crystal  space group  case  method  remark  result  lab value
PdAg2Au2  Pmmm  1 + 1 superlattice  r²SCAN+rVV10  doubtful: it includes the strain energy of another functional's geometry  formation energy -0.10 eV atom⁻¹  -
Pt$_{2}$Ag  #164  -  DFT (r2SCAN)  -  DOS within ~0.4 eV of E$_{F}$ 0.919 states/eV per atom; Voigt–Reuss–Hill shear modulus 59.32 GPa; modulus of elasticity (Hill average) 162.5 GPa; c$_{11}$ 347.9 GPa; c$_{12}$ 159.3 GPa; c$_{13}$ 145.2 GPa  -
SrCaIr$_{2}$O$_{6}$  #12  superlattice, 2/2 stacking  OFR2  doubtful: it includes the strain energy of another functional's geometry  formation energy -1.77 eV atom⁻¹  -
HfZrCu$_{2}$Ga$_{2}$  #164  superlattice, 1/1 stacking  DFT (r2SCAN)  -  DOS within ~0.4 eV of E$_{F}$ 0.600 states/eV per atom  -
Hf$_{2}$Zr$_{2}$CuZnGa$_{2}$  #160  superlattice, 4/4 stacking  DFT (PBEsol)  -  DOS within ~0.4 eV of E$_{F}$ 0.670 states/eV per atom  -
MnPdAl2  P4/mmm  -  MACE-MPA-0 (machine-learned potential)  doubtful: it relaxed to a cell whose proportions differ from the given one's by over 8%  c$_{44}$ 95.54 GPa; Voigt-Reuss-Hill Poisson ratio ν$_{VRH}$ 0.292; longitudinal wave velocity of the polycrystalline aggregate 5.286 km/s; transverse elastic wave velocity in the polycrystal 2.866 km/s; elastic Debye temperature θ$_{D}$ 399.8 K  -
Cd3Zn3SeSTe4  No. 1  2/2 superlattice  DFT (PBEsol)  -  volume 28.4 A^3/atom  -
Ti$_{2}$Pt$_{3}$  #63  -  hybrid DFT (HSE06)  -  DOS within ~0.4 eV of E$_{F}$ 0.427 states/eV per atom  -
ordered GeS$_{0.5}$Te$_{0.5}$  #6  -  r²SCAN+rVV10  -  volume 25.7 A^3/atom  -
Nb$_{2}$Mo$_{4}$Co$_{3}$Ru$_{3}$  #25  superlattice, 2/2 stacking  SOGGA11  doubtful: it includes the strain energy of another functional's geometry  formation energy 0.09 eV atom⁻¹  -
niobium(III) nitride  #189  -  hybrid DFT (HSE06)  -  calculated bandgap energy 0.00 eV  NbN (δ, cubic, Fm-3m): band gap = 0 eV (a metal, no gap)
YLuLa6O2  P4/mmm  1 + 1 superlattice  SevenNet-l3i5 (machine-learned potential)  -  volume 27.8 A^3/atom  -